Calculated properties

1. K$_2$BaSi$_4$ (Ima2): GGA-PBE volume 31 Å³ per atom